DFT results

We ran r2SCAN meta-GGA on Sr2(NO3)(OH)3 [P-62m, no. 189] and found that its size of the N NMR quadrupolar coupling CQ is 0.245 MHz, its max. NQR freq. (N) is 0.183 MHz, its electric field gradient (EFG) Vzz at hydrogen nuclei is 4.58 ×10²¹ V/m², its electric field gradient asymmetry η at the hydrogen nucleus is 0.00, its size of the H NMR quadrupolar coupling CQ is 0.316 MHz and its max. NQR freq. (H) is 0.238 MHz.

We ran r2SCAN meta-GGA on TiMn2Co5 [I4/mmm, no. 139] and found that its size of the Mn NMR quadrupolar coupling CQ is 6.60 MHz and its max. NQR freq. (Mn) is 1.98 MHz.

We ran r2SCAN meta-GGA on Ru2TiAl [P4/mmm] and found that its size of the Ti NMR quadrupolar coupling CQ is 1.35 MHz, its max. NQR freq. (Ti) is 0.290 MHz, its electric field gradient (EFG) Vzz at aluminum nuclei is -0.56 ×10²¹ V/m², its electric field gradient asymmetry η at the aluminum nucleus is 0.00, its size of the Al NMR quadrupolar coupling CQ is 2.00 MHz and its max. NQR freq. (Al) is 0.600 MHz.

We ran r2SCAN meta-GGA on HfZrZn2Al [Amm2, no. 38] and found that its size of the Zr NMR quadrupolar coupling CQ is 30.8 MHz, its max. NQR freq. (Zr) is 9.21 MHz, its electric field gradient (EFG) Vzz at aluminum nuclei is -1.89 ×10²¹ V/m², its electric field gradient asymmetry η at the aluminum nucleus is 0.92, its size of the Al NMR quadrupolar coupling CQ is 6.68 MHz and its max. NQR freq. (Al) is 1.79 MHz.

We ran r2SCAN meta-GGA on CoPt4Cu [P4/mmm, no. 123] and found that its size of the Cu NMR quadrupolar coupling CQ is 6.07 MHz and its max. NQR freq. (Cu) is 3.04 MHz.

When TaPdAu [Imm2, no. 44] is calculated with r2SCAN meta-GGA, the size of the Pd NMR quadrupolar coupling CQ is 45.4 MHz and the max. NQR freq. (Pd) is 13.3 MHz.

When Cs2ZnZrS4 [Fddd, no. 70] is calculated with r²SCAN+rVV10, the size of the Zn NMR quadrupolar coupling CQ is 7.05 MHz, the max. NQR freq. (Zn) is 2.11 MHz, the electric field gradient (EFG) Vzz at zirconium nuclei is -3.65 ×10²¹ V/m², the electric field gradient asymmetry η at the zirconium nucleus is 0.58, the size of the Zr NMR quadrupolar coupling CQ is 15.5 MHz and the max. NQR freq. (Zr) is 4.41 MHz.

When Ho4Ni2InGe4 [C2/m, no. 12] is calculated with r2SCAN meta-GGA, the size of the In NMR quadrupolar coupling CQ is 147 MHz and the max. NQR freq. (In) is 24.1 MHz.